YNiB2 (yttrium nickel boride) (space group Amm2), uniaxially strained by +2.25% along [100] | r²SCAN+rVV10 | average DOS within approximately ±0.2 eV of the Fermi level 0.555 states/eV per atom | ⟨v_F⟩ 2.841 10⁵ m/s | strain energy per atom 3.674 meV/atom | uniaxial stress σ (positive in tension) 3.760 GPa
Zr2VAl3 (space group R-3m) | LDA | average DOS within approximately ±0.2 eV of the Fermi level 1.049 states/eV per atom | maximum site-projected spin moment 0.000 μB | spin polarisation near the Fermi level -3.79 %